Simulation summary

When ordered Cd0.75Zn0.25O (space group Cmmm) is calculated with TPSS (remark: doubtful: it includes the strain energy of another functional's geometry), the formation energy is -1.10 eV/atom. We ran HSE06 on Ag3SeO4F (space group P-43m) and found that its formation energy is -0.63 eV/atom.